crystal	symmetry	method	result	expt.
Ba3Y2Th3O12	#164	HSE06	calculated smallest direct band-gap energy Eg,dir 3.86 eV	-
LiGeBO4	I-4	r2SCAN	ΔEf -2.2 eV per atom	-
LuScCo6B4	P6/mmm	r2SCAN	volumetric mass density 8.33 g/cm^3; decomposition energy (negative if stable) 8 meV per atom; E_coh 5.57 eV per atom; D(EF) 0.35 per eV per atom	-
B2O3	#1	DD-r2SCANH	calculated electronic band gap 12.7 eV	B2O3 (amorphous): optical gap 7.2 eV